Formula & Space group & System & Functional & Volume [Å³ per atom] \\
\hline
AsS2 & No. 4 & - & r²SCAN+D3(BJ) & 23 \\
Pb4Cd2Se3S3 & No. 5 & - & r²SCAN & 26 \\
Mg5NbO6 & No. 12 & - & r²SCAN+D3(BJ)-ATM & 10 \\
SrCuAl3 & No. 42 & - & HSE & 20 \\
AuCd2GaTe4 & No. 121 & - & optB88-vdW & 33 \\
HfMnAu4 & No. 123 & at 4 GPa & HSE & 17 \\
HfSnSSe3 & P3m1 & at 1 GPa & HSE06+D3 & 24 \\
In2Al3N5 & No. 119 & - & GGA-PBEsol & 12 \\